| Crystal | Space group | Case | Functional | Remark | Result |
|---|---|---|---|---|---|
| orthorhombic Hf1 O2 | Pca2₁ | N_O–Si_Hf | PBE0 | some electrons of N_O–Si_Hf(-3) may be the host's own | pairing energy for (N_O–Si_Hf)⁻³ from N_O⁻¹ + Si_Hf⁻² (energy released on pairing) -0.34 eV |
| monoclinic ZrO2 | P21/c | Si on Zr's site next to a vacancy of Zr | HSE06 | Si_Zr–v_Zr(-4) may not be converged; v_Zr can rearrange into a lower defect | pairing energy for (Si_Zr–V_Zr)⁻⁴ from Si_Zr⁰ + V_Zr⁻⁴ (energy released on pairing) 2.13 eV |
| monoclinic Hf1 O4 Zr1 | Pc | Sc_Hf–Ta_Hf, compositionally ordered alloy | HSE06 | some electrons of Sc_Hf–Ta_Hf(-5) may be the host's own; some electrons of Ta_Hf(-4) may be the host's own | pairing energy for n-type limit, E_F = E_c (energy released on pairing) -0.38 eV |